With DFT-LDA, we obtain for 1L-NbOI₂ (NbOI₂-type) (at +4% strain along the halogen-bridged axis with the other axis held, in a form with no polar shift, on the polar form's lattice) (remark: not checked against measurements; it has no polar well) an E_rel (reference: polar structure) of 0.0 meV per 8-atom cell.